| compound | symmetry | system | theory | remark | surface energy γ [J/m2] |
|---|---|---|---|---|---|
| AlZn2AgSe4 | No. 121 | (100) facet, 5.8 Å film | r2SCAN meta-GGA | - | 0.62 |
| Ag4CuZn5 | P4/mmm | (101) surface, 11.5 Å film | r2SCAN+SOC | doubtful: it includes the strain energy of another functional's geometry | 1.17 |
| CoRh | No. 141 | (101) facet, 13.0 Å film | r2SCAN meta-GGA | doubtful | 2.37 |
| Mo2TaTi | No. 99 | (110) facet, 11.1 Å film | r2SCAN meta-GGA | - | 2.56 |
| In5NP3As | No. 160 | (11-20) facet, 4.1 Å film | TM | doubtful: it includes the strain energy of another functional's geometry | 0.49 |
| ordered Hf0.5Zr0.5SnS4 | No. 119 | (100) facet, 12.5 Å film | SCAN+rVV10 | doubtful: it includes the strain energy of another functional's geometry | 0.43 |
| NiSc3C4 | No. 71 | (100) facet, 6.8 Å film | r2SCAN meta-GGA | - | 2.26 |
| MgCs2I4 | No. 139 | (100) facet, 11.6 Å film | DFT (PBEsol) | - | 0.12 |
| PtW4Ta5 | No. 123 | (110) facet, 4.6 Å film | r2SCAN meta-GGA | - | 2.83 |
| Ru5Nb2Ta | No. 55 | (100) facet, 10.8 Å film | DFT (PBEsol) | - | 3.10 |
| CuNi | No. 141 | (001) facet, 5.2 Å film | r2SCAN+SOC | doubtful: it includes the strain energy of another functional's geometry | 2.11 |
| LaLi2NaP2 | No. 164 | (11-20) facet, 10.7 Å film | MS0 | doubtful: it includes the strain energy of another functional's geometry | 0.92 |
| MnHf5Sb2 | No. 140 | (101) facet, 4.9 Å film | r2SCAN meta-GGA | doubtful: it includes the strain energy of another functional's geometry | 1.54 |
| V2Sn | I4/mmm | (100) surface, 6.5 Å film | r2SCAN meta-GGA | - | 2.04 |
| Bi2CuY | No. 129 | (100) facet, 6.7 Å film | N12 | doubtful: it includes the strain energy of another functional's geometry | 0.79 |
| Cu2Au4Ba3 | No. 12 | (010) facet, 9.2 Å film | DFT (PBEsol) | - | 0.76 |
| NiTiSb | No. 216 | (110) facet, 10.4 Å film | r2SCAN meta-GGA | - | 1.15 |
| MoW8 | No. 139 | (110) facet, 20.0 Å film | PET-OMat-S (machine-learned potential) | - | 3.17 |
| SnCdRb2Te4 | No. 121 | (100) facet, 8.8 Å film | PET-OMAD-S (machine-learned potential) | - | 0.17 |
| ZrSr2O4 | No. 55 | (010) facet, 5.1 Å film | DFT (PBEsol) | - | 1.21 |
| Cu2ScMg | No. 194 | (10-10) facet, 11.4 Å film | DFT-LDA | doubtful: it includes the strain energy of another functional's geometry | 1.76 |
| ZnNiIrSr | No. 160 | (11-20) facet, 4.2 Å film | HSE06 hybrid DFT | doubtful: it includes the strain energy of another functional's geometry | 1.20 |
| ordered Sr0.5Ca0.5Si2 | No. 164 | (11-20) facet, 7.8 Å film | r2SCAN meta-GGA | - | 0.76 |
| CoPS | No. 14 | (010) facet, 13.4 Å film | r2SCAN+rVV10 | - | 1.83 |